{"compound": "Sb3Te2Se2", "space_group": "C2/m", "system": "(001) surface, 14.3 Å film", "method": "optB88-vdW", "DOS within ~0.2 eV of E_F [states/eV per atom]": 0.317}
{"compound": "Ti6ZnBi", "space_group": "Pm-3", "system": "Pb substituting for Bi, 1 in 4", "method": "OFR2", "DOS within ~0.4 eV of E_F [states/eV per atom]": 1.378}
{"compound": "W3MoSe3Te5", "space_group": "P3m1", "system": "Sc substituting for W (next to 6 Se), 1 in 9", "method": "r2SCAN+rVV10", "lattice constant a [Å]": 3.494, "lattice parameter c [Å]": 27.33, "⟨d_NN⟩ (dopant site, 6-fold coordination) [Å]": 2.694, "change in average atomic volume [%]": 1.710}
{"compound": "Zr3In", "space_group": "I4/mmm, tetragonal", "system": "point defect Ta_Zr (site 1 of 2), 1 of 27 replaced", "method": "r2SCAN+SOC", "DOS within ~0.4 eV of E_F [states/eV per atom]": 0.895}